Computed values

r2SCAN on HSE06 geometries gives a complex of a lanthanum dopant on a hafnium site and a carbon dopant on an oxygen site in monoclinic hafnium oxide [P2₁/c] (charge 0, spin 1/2, on the O site with 4 Hf at a mean 2.20 Å, about C1 symmetry, nucleus: Hf with 6 O at 2.02 to 2.21 Å and 1 C at 2.49 Å, 2.49 Å from the atom with the most spin) (remark: the isotropic part lacks core polarization) an isotropic component of the ¹⁷⁷Hf hyperfine tensor of 77.6 MHz and a ¹⁷⁷Hf anisotropic hyperfine parameter b (A∥ = a + 2b) of 11.6 MHz.